r2SCAN ΔSCF on r2SCAN+rVV10 geometries run on bare (110)-oriented molybdenum surface, surface Mo atom (bonded to 10 Mo, and to 2 C of the adsorbate; 0.1 Å above the adsorbate-free surface's top heavy atom) beside intact adsorbed 1,3-dimethylimidazol-2-ylidene, at a coverage of 0.89/nm² (remark: its lab check passed, but had no case like this) finished: Fermi-referenced Mo 3d5/2 XPS binding energy calibrated to a single measured peak = 227.79 eV, binding energy offset of the molybdenum 3d5/2 photoemission peak from the substrate's own peak = -0.10 eV, Mo 3d5/2 core-level shift excluding final-state screening, relative to the same line of the substrate = 0.01 eV, relaxation contribution to the Mo 3d5/2 chemical shift with respect to the substrate peak = -0.11 eV